Computed values

tetragonal ZnSnBi2 (I-42d, #122), uniaxially strained by +0.75% along [001] by r²SCAN+SOC -> DOS within ~0.2 eV of EF 0.115 states/eV per atom, strain energy 0.204 meV per atom, axial stress under uniaxial loading (tensile positive) 0.245 GPa
rhombohedral Cd3Zn2Te5 (R3m, #160), uniaxially strained by -1.5% along [11-20] by DFT-HSE06 -> a-axis lattice constant 4.519 Å, c-axis length 55.83 Å, calculated density 5.639 g/cm³, mean distance to the closest neighbouring atom 2.738 Å, shortest Te–neighbor distance in the first coordination shell 2.660 Å, maximum first-shell bond length around tellurium 2.832 Å
Sn2SiGe (Imm2) by BEEF-vdW (remark: doubtful: it includes the strain energy of another functional's geometry) -> enthalpy of formation 0.1 eV per atom
cubic In7AlAs8 (F-43m, #216) by SCAN -> calculated VBM–CBM gap 0.2 eV
tetragonal CuIn4AlTe8 (P-42m, #111) by DFT-r2SCAN (remark: doubtful) -> electron effective mass m* 0.13 m₀
alpha-NaFeO2-type SrHfN2 (R-3m) by PBEsol on HSE06 bands + SOC (remark: doubtful) -> μn (directional avg., T = 300 K) 306.1 cm2/V·s, electron mobility perpendicular to the c axis at 300 K 308.9 cm2/V·s, electron mobility μe in the c direction at 300 K 300.5 cm2/V·s, isotropically averaged hole mobility (T = 300 K) 149.1 cm2/V·s, 300 K ab-plane hole mobility μh 184.6 cm2/V·s, μh (∥ c, 300 K) 78.09 cm2/V·s
orthorhombic TaRuZnNi (Pmmm, #47) by DFT-r2SCAN -> enthalpy of formation -0.2 eV per atom
monoclinic InAsS (P2_1/m, #11) by PET-OMat-S (machine-learned potential) -> wavenumber of the lowest-lying optical phonon at the Brillouin zone centre (negative if imaginary) 24.89 cm-1
IrRe3 (Pm-3m) by DFT-PBEsol -> DOS within ~0.2 eV of EF 0.746 states/eV per atom, Fermi-surface average of vF 5.553 10⁵ m/s, ħω_p (directional average) 7.819 eV, orientation-averaged ρλ product 5.821 10⁻¹⁶ Ω m²
Mo2AsP (Imm2), on the lattice of Ta2AsP by BEEF-vdW -> DOS within ~0.2 eV of EF 0.772 states/eV per atom, Fermi-surface average of vF 3.107 10⁵ m/s
orthorhombic Cu2InGaSe2O2 (Fmm2, #42) by DFT-PBEsol -> wavenumber of the lowest-lying optical phonon at the Brillouin zone centre (negative if imaginary) -36.79 cm-1
rhombohedral Ni6In5Sn (R32, #155) by r²SCAN+rVV10 -> cell volume per atom 17 A^3/atom
cubic Ti3Sn (Pm-3m, #221), -0.8% isotropic strain within the (001) plane by r²SCAN+SOC -> cell volume per atom 18 A^3/atom
La5YAu4Zn2 (I4mm) by MACE-MPA-0 (machine-learned potential) -> cell volume per atom 26 A^3/atom
orthorhombic ZnRuGa (Pmmm, #47) by PBEsol+DMFT -> largest long-lived d-shell local moment in the paramagnetic state 0.138 μB, largest unscreened (instantaneous) d-shell local moment 1.403 μB, quasiparticle mass enhancement 1.185
tetragonal CaSc2Au3 (P4/mmm, #123) by WC -> DOS within ~0.2 eV of EF 0.687 states/eV per atom
triclinic In2GaAlSb3P (P1, #1) by HISS+SOC -> calculated VBM–CBM gap 1.1 eV
trigonal ZrTiSnS6 (P3m1, #156), uniaxially strained by +1% along [11-20] by HSE06+D3(BJ) -> calculated direct gap Eg,dir 1.143 eV, strain energy 0.899 meV per atom, axial stress under uniaxial loading (tensile positive) 1.397 GPa
NaCl-type InSe, under biaxial strain of +2.25% in the (001) plane, other dimensions fixed by vdW-DF3-opt2 (remark: without LO-TO splitting) -> highest Γ-point phonon frequency 99 cm-1; vs observed: unstrained InSe (γ (3R), R3m): highest zone-centre phonon = 225 cm⁻¹ (single crystal, A1 nonpolar mode, Raman scattering)
tetragonal NaZnAsO4 (I-4, #82), uniaxially strained by -2% along [100] by DFT (LDA) -> calculated direct gap Eg,dir 3.258 eV
trigonal Ag3Te2 (P-3m1, #164) by DFT-HSE06 -> DOS within ~0.2 eV of EF 0.386 states/eV per atom
orthorhombic Ti3Fe6In2Ga (Immm, #71) by DFT-PBEsol -> cell volume per atom 13 A^3/atom
rhombohedral LaPtNiSi (R3m, #160) by PET-OMat-S (machine-learned potential) -> cell volume per atom 19 A^3/atom
rhombohedral Ir4Sb4TeSe3 (R3, #146) by DFT-HSE06 -> a-axis lattice constant 8.873 Å, c-axis length 10.74 Å, calculated density 11.02 g/cm³, mean distance to the closest neighbouring atom 2.582 Å, mean Ir–neighbor distance (6 nearest neighbors) 2.596 Å